Formula	Symmetry	System	Theory	Remark	Result	experiment
NiBrI	-	two-dimensional crystal	DFT-PBE	-	magnetic moment 0.7 μB per atom	-
rhombohedral Mg3Zn2O5	R-3m	-1.5% isotropic strain within the (0001) plane	MACE-MPA-0+D3(BJ) (machine-learned potential)	-	strain-induced change in total energy 4.922 meV atom⁻¹; mean in-plane stress σ∥ (positive = tensile) -5.563 GPa	-
InHF2	P4/mmm	+1.5% biaxial strain in the (001) plane	DFT-PBE	-	strain-induced change in total energy 4.874 meV atom⁻¹; mean in-plane stress σ∥ (positive = tensile) 3.096 GPa	-
Zn6SeTe5	P3m1	-1% uniaxial strain along [1-100]	DFT-PBEsol	-	hole eff. mass (directional harmonic avg.) 0.218 m_e; strain-induced change in total energy 0.646 meV atom⁻¹; uniaxial tensile stress (negative in compression) -0.652 GPa	-
CuAu-I ordered InGaAs2	P-4m2	+1.6% isotropic strain within the (001) plane	DFT-HSE06	-	theoretical minimum direct band gap 0.587 eV	unstrained Ga0.5In0.5As (alloy, F-43m): band gap = 0.81 eV
trigonal YScAl2O6	P-3m1	-	DFT-PBE	-	ΔHf -3.2 eV/atom	-
hexagonal zirconium nitride (ZrN)	P63/mmc	+3% isotropic strain within the (0001) plane	DFT-PBE	-	average DOS within approximately ±0.2 eV of the Fermi level 0.248 states/eV per atom	-
cubic Mn3RhN	Pm-3m	ε_biax = +3.6% in the (001) plane, all other strains zero	DFT-r2SCAN	doubtful	average DOS within approximately ±0.2 eV of the Fermi level 1.447 states/eV per atom	-